First-principles data

- Ga4VO8 (No. 12): GW (G0W0 from r2SCAN) calculated gap between the highest occupied and lowest unoccupied levels 2.384 eV
- IrPdGe2 (No. 31): rev-vdW-DF2 electronic DOS in a window of about ±0.4 eV centered on the Fermi energy 0.242 states/eV per atom
- Cr2Rh3Pt4 (No. 12), (100) face, 8.1 Å film: r2SCAN (remark: not the ground state; doubtful) net magnetic moment μ 0.3 μ_B/atom
- MnAg3Se4 (No. 121), (100) face, 8.8 Å film: r2SCAN+rVV10 electronic DOS in a window of about ±0.2 eV centered on the Fermi energy 0.394 states/eV per atom, electron spin polarization in an energy window around EF 60.32 %, largest local spin magnetic moment μ_spin 3.660 μB
- AlB2N3 (No. 6), S substituting for N (site 4 of 6), 1 in 36: LDA calculated largest gap near EF 2.377 eV, calculated gap between the highest occupied and lowest unoccupied levels 0.000 eV
- TaNb6Ru7 (No. 2), Hf substituting for Nb (8-fold site), 1 in 12: PBEsol electronic DOS in a window of about ±0.4 eV centered on the Fermi energy 0.518 states/eV per atom
- WMoS3Te (No. 160): HSE06 calculated largest gap near EF 0.814 eV, calculated gap between the highest occupied and lowest unoccupied levels 0.814 eV
- UCr6P4 (No. 187), neutral Cr on the P site (9-fold site), 33-atom cell, from the pure elements: BEEF-vdW (remark: doubtful: it includes the strain energy of another functional's geometry) formation enthalpy 2.7 eV
- Ir5Cu2 (No. 71): LDA (remark: doubtful: it includes the strain energy of another functional's geometry) heat of formation 0.1 eV per atom
- TaRh2Al (No. 139), (100) face, 4.0 Å film: LDA (remark: doubtful: it includes the strain energy of another functional's geometry) surface formation energy 2.6 J/m2
- ordered In0.6Ga0.4P (No. 5), (100) face, 9.0 Å film: PET-OMat-S+D3(BJ) (machine-learned potential) surface formation energy 1.2 J/m2
- Sr3CaIrO6 (No. 167), F substituting for O, 1 in 24: PBEsol total magnetic moment per cell 2.972 μB, largest local spin magnetic moment μ_spin 0.428 μB
- Ba2CaRuO6 (I4/m), S substituting for O (site 2 of 2), 1 in 18: PBEsol (remark: not the ground state; doubtful) electronic DOS in a window of about ±0.4 eV centered on the Fermi energy 0.412 states/eV per atom, electron spin polarization in an energy window around EF 24.18 %, total magnetic moment per cell 2.457 μB, largest local spin magnetic moment μ_spin 1.030 μB
- Fr2Tl3I5 (No. 12), (010) face, 5.1 Å film: HSEsol calculated energy gap 3.9 eV
- Ba2Al (P-62m), (10-10) surface, 22.7 Å film: LDA electronic DOS in a window of about ±0.2 eV centered on the Fermi energy 1.007 states/eV per atom
- Sc2ZrPd (No. 123), (110) face, 4.6 Å film: PBEsol electronic DOS in a window of about ±0.2 eV centered on the Fermi energy 1.230 states/eV per atom